Computed values

We ran rev-vdW-DF2 on Ta_Ru in the outermost atomic layer of Ru(10-10) and found that its height of Ta above the clean surface's top atoms is 0.11 Å, its displacement of Ta from the lattice site is 0.11 Å, its distance from Ta to the nearest Ru is 2.65 Å, its Bader charge of Ta is 1.03 e and its largest displacement of a host atom is 0.08 Å. When Ta substituting for one Al atom at a depth of 2.2 Å in Al/Rh-terminated RhAl(110) is calculated with rev-vdW-DF2, the height of Ta above the clean surface's top atoms is -2.07 Å, the displacement of Ta from the lattice site is 0.11 Å, the distance from Ta to the nearest Rh is 2.51 Å, the distance from Ta to the nearest Al is 3.01 Å, the Bader charge of Ta is 1.39 e and the largest displacement of a host atom is 0.11 Å. We ran rev-vdW-DF2 on one Ta atom filling a single Ni vacancy 2.1 Å beneath the Al/Ni-terminated (110) facet of NiAl and found that its height of Ta above the clean surface's top atoms is -1.79 Å, its displacement of Ta from the lattice site is 0.35 Å, its distance from Ta to the nearest Ni is 2.53 Å, its distance from Ta to the nearest Al is 2.65 Å, its Bader charge of Ta is -0.29 e and its largest displacement of a host atom is 0.44 Å.